Calculated properties

With rev-vdW-DF2//r²SCAN+rVV10, we obtain for the reaction NH2(surface) + 1/2 Br2(g) → Br(surface) + 1/2 N2(g) + H2(g) on AlN(0001) with a mixed termination of 75% Al–NH$_2$ and 25% Al–NH$_3$, after Br replaces 1.0 × 10¹⁴ NH$_2$ per cm² (surface area of 1.00 nm² per cell) (remark: not checked against measurements; the polar slab has an unscreened field) a mean ΔE$_{rxn}$ from zero up to this coverage of -0.47 eV.
With HSE06//r²SCAN+rVV10, we obtain for the reaction 1/2 F2(g) → F(surface) on F-covered Si(100) at 16.9 F atoms/nm², starting from the clean p(2×2) buckled-dimer surface (surface area of 1.18 nm² per cell) (remark: r2SCAN+rVV10 missed its lab check on metals; a rebuilt layer, which a real surface needn't reach) a mean ΔE$_{rxn}$ from zero up to this coverage of -4.34 eV and a mean reaction energy between 13.5 nm⁻² and this coverage of -4.15 eV.
Calculations on the reaction 1/2 Cl2(g) → Cl(surface) on initially bare Al(111), after adsorbing 7.3 Cl per nm² (0.83 nm² cell) with rev-vdW-DF2//r²SCAN+rVV10 (remark: r2SCAN+rVV10 missed its lab check; a rebuilt layer, which a real surface needn't reach) yield a mean ΔE$_{rxn}$ from zero up to this coverage of -2.21 eV and a mean reaction energy between 4.8 nm⁻² and this coverage of -2.30 eV.
With rev-vdW-DF2//r²SCAN+rVV10, we obtain for the reaction N(g) → N(surface) on initially unpassivated copper (110) surface with nitrogen adsorbed to an areal density of 2.8 atoms/nm² (surface area of 0.72 nm² per cell) (remark: r2SCAN+rVV10 missed its lab check) a mean ΔE$_{rxn}$ from zero up to this coverage of -4.34 eV.
With r²SCAN+rVV10, we obtain for the reaction OH(surface) + 1/2 F2(g) → F(surface) + 1/2 O2(g) + 1/2 H2(g) on HfO$_2$(-111) in the monoclinic phase, hydroxylated, with 2.3 atop and 2.3 bridge-site OH per nm² and 0.8 OH per nm² exchanged for F (surface area of 1.31 nm² per cell) (remark: not checked against measurements) a mean ΔE$_{rxn}$ from zero up to this coverage of -0.92 eV.
With HSE06//r²SCAN+rVV10, we obtain for the reaction Cl(g) → Cl(surface) on initially clean β-Si$_3$N$_4$(10-10) with 4.5 Cl/nm² adsorbed (surface area of 1.32 nm² per cell) (remark: not checked against measurements; a rebuilt layer, which a real surface needn't reach) a mean ΔE$_{rxn}$ from zero up to this coverage of -3.81 eV.
With RPBE//r²SCAN+rVV10, we obtain for the reaction H(surface) + 1/2 I2(g) → I(surface) + 1/2 H2(g) on Si$_{0.5}$Ge$_{0.5}$(100)-(2×1), with one H on each dimer atom, after replacing 1.6 H per nm² by I (surface area of 1.23 nm² per cell) (remark: r2SCAN+rVV10 missed its lab check on metals; one random arrangement of the alloy) a mean ΔE$_{rxn}$ from zero up to this coverage of -0.80 eV.